Computed values

| Compound | Space group | Case | experiment | Theory | Remark | Result |
|---|---|---|---|---|---|---|
| α-SnS | Pnma | - | band gap = 1.09 eV (orthorhombic, 300 K) | HSEsol | - | calculated maximum gap around the Fermi energy 1.208 eV; calculated HOMO-LUMO gap 1.208 eV |
| Li2Ag5 | C2/m | - | - | GGA-PBEsol | - | average DOS within approximately ±0.2 eV of the Fermi level 0.293 states/eV per atom |
| MgCdZn3Se5 | Imm2 | (100) surface, 6.1 Å film | - | r²SCAN | - | average nearest-neighbor distance 2.455 angstrom; slab thickness between the outermost nuclei 4.545 angstrom; shortest interatomic distance 2.402 angstrom |
| ordered Hf0.5Zr0.5STe | Pm | - | - | LDA (VWN) | doubtful: the k-mesh, or the interpolation on it, may be too coarse | average DOS within approximately ±0.2 eV of the Fermi level 0.229 states/eV per atom |